DFT results

LAK predicts that Hf2ZrVTiN5 (space group Imm2) has a net magnetic moment μ of 0.0 Bohr magnetons per atom. DFT-PBEsol gives the (1 1 0) facet of Hf2TiC3 (space group #139) (9.0 Å slab) an electronic density of states near the Fermi level (within about 0.2 eV) of 0.172 states/eV per atom.